DFT results

amorphous In-Ga-Zn oxide (In:Ga:Zn = 1:4:1), O atom (bonded to 1 In, 1 Ga and 1 Zn; 2.70 Å from the defect) at interstitial H (charge -1; as H on metal; nearest metals Zn at 1.8 Å, In at 1.9 Å, Ga at 2.9 Å, Zn at 2.9 Å and In at 3.1 Å) by LAK on r²SCAN geometries (remark: such values missed their lab check; a learned potential made the glass; usually not the lowest form at this charge) -> ¹⁷O C_Q 4.22 MHz